First-principles data

compound  symmetry  case  method  HSE06+MBD-FI exfoliation energy [meV/Å²]
trigonal HfMo₂O₈  P3̄1c  scheme: MBD-FI, parts: layers  HSE06+MBD-FI (on r2SCAN+rVV10's structures)  28.8